ordered Sc₁.₅In₀.₅HfN₃ (Pm), neutral Hf vacancy (site 2 of 2), periodic cell with 24 atoms by HISS => density of states within about 0.4 eV of the Fermi energy 0.000 states/eV per atom
(112̄0) ordered ZnS₀.₄Se₀.₂Te₀.₄ surface (R3m), 6.0 Å thick film by DFT (LDA) => electron affinity χ 3.74 eV
Sr₂CaCu₂ (P4/mbm), neutral Cu vacancy, supercell size: 30 atoms, reference: pure elements by SOGGA (remark: doubtful: it includes the strain energy of another functional's geometry) => formation energy 0.14 eV
LaPd8In2 (P-1), (010) surface, 12.3 Å film by DFT (r2SCAN) => surface energy σ 1.31 J/m2
ordered Mg₀.₂Hg₀.₄Zn₀.₄Te (I4̄m2) by DFT (r2SCAN) => hole effective mass (harmonic mean over directions) 0.191 m_e
AgCu5 (Cmmm), (010) surface, 16.4 Å film by BEEF-vdW (remark: doubtful) => density of states within about 0.2 eV of the Fermi energy 0.374 states/eV per atom
(010) CsTlTeSe₂ surface (C2/m), 8.1 Å thick film by DFT (r2SCAN) => electron affinity χ 3.61 eV
(101̄0) Mg₆PtGa₂ surface (P6̄2m), 20.1 Å thick film by DFT-PBEsol => work function 3.93 eV